formula, case, theory, remark, core-level Ti 2p3/2 binding-energy shift (relative to the substrate's own line) [eV]
pristine (001) facet of C54-type TiSi2, "surface Ti atom (bonded to 8 Si, and to O of the adsorbate; level with the adsorbate-free surface's top heavy atom) beside intact adsorbed H2O2, coverage = 0.64/nm2", RPBE ΔSCF on r²SCAN+rVV10 geometries, "its lab check passed, but had no case like this; the thin slab distorts; the surface is metastable, as it has a lower form; at best metastable, as a reacted form is lower", 0.57
bare (100) face of TiN, "surface Ti atom (bonded to 5 N, and to O of the adsorbate; 0.1 Å below the adsorbate-free surface's top heavy atom) beside intact adsorbed MeOH, coverage = 0.86/nm2", PBEsol ΔSCF on r²SCAN+rVV10 geometries, "its lab check passed, but had no case like this", 0.13